DFT results

Ge–H bond of GeH2(GeH3)–H, a germanium cluster model, cleaved by OH⁻ with N(CH3)4⁺ in water, reactants plus 3 explicit H2O, preformed etchant complex conc. 1 M, direct non-adduct route by PBE0-D3(BJ)/SMD//B3LYP-D4 (remark: this method missed its lab check; rough, as its top isn't a saddle; ωB97M-V's barriers for Ge and SiGe are far above those from measured etch rates) → Gibbs energy barrier at 25 °C (largest rise from the reactants or any minimum reached first) 113.5 kJ/mol, log10 of the Eyring rate per bond in s⁻¹ (25 °C, 1 mol/L of preassociated etchant) -7.1
O out-diffusion at the Co/Si-terminated CoSi(100) surface, least strongly bound atom of the O adlayer (10.3 nm⁻², 8 per cell), from its lowest-energy site within 2.15 Å below the surface to its lowest-energy adsorption site, other adatoms remaining on the surface by rev-vdW-DF2 + harmonic transition-state theory (remark: not checked against measurements; the highest saddle may be that of a move along the surface; the saddle leads to a state with another adatom moved) → log10 of the rate constant in s⁻¹ (200 °C) 10.8, log10 of the rate constant in s⁻¹ (300 °C) 11.2, log10 of the rate constant in s⁻¹ (400 °C) 11.5
bixbyite indium sesquioxide, Mg–F defect pair (Mg(In)–F(i)), charge -1, spin 1/2, on the In site with 6 O at a mean 2.18 Å, about C1 symmetry, nucleus: F with 2 In at 2.13 to 2.16 Å and 1 O at 2.33 Å, part of the defect, 2.33 Å from the atom with the most spin by HSE (remark: a lower, rearranged state exists; in a test radical the isotropic part was over 25% off the all-electron value) → principal ¹⁹F hyperfine value (smallest in size) 7.31 MHz, principal ¹⁹F hyperfine value (middle in size) 7.83 MHz, principal ¹⁹F hyperfine value (largest in size) 314 MHz, core-polarization part of the isotropic ¹⁹F hyperfine coupling -69.1 MHz
hafnium dioxide in Pca21, N–Sc defect pair (N(O)–Sc(Hf)), charge +1, at a 3-fold site of O, C1 symmetry, local vibrational mode: the only one, mainly a stretch of O-N by r²SCAN → share of the mode's kinetic energy (on the defect's N) 0.54, share of the mode's kinetic energy (on an O 1.41 Å from the defect's N) 0.45